Calculated properties

Formula, Space group, Case, Theory, dNN(K–O) at q = +3 [Å], "off-center distance of the K dopant, charge state +3 [Å]", dNN(K–O) at q = +2 [Å], "off-center distance of the K dopant, charge state +2 [Å]", dNN(K–O) at q = +1 [Å], "off-center distance of the K dopant, charge state +1 [Å]"
HfSiO4, I41/amd, K on Si's site, DD-RSH-CAM, 2.33, 1.27, 2.26, 1.43, 2.25, 1.42